Computed values

r2SCAN predicts that the recoil ejection of SiF from the surface of Si(100)-(2×1):Cl surface (one Cl per dimer atom) after substitution of F for Cl at 3.4 sites/nm² (SiF recoiling as a unit along the outward normal, bound to the surface by 3 Si–Si bonds, its Si initially 1.93 Å below the uppermost atom, 1.18 nm² supercell at 0 K) (remark: Bader's method divides the host's own bonds unreliably) has a q$_{Bader}$ of the kicked Si (before the kick) of 0.83 e and a mean Bader charge on the bonded Si neighbors before the kick of 0.26 e.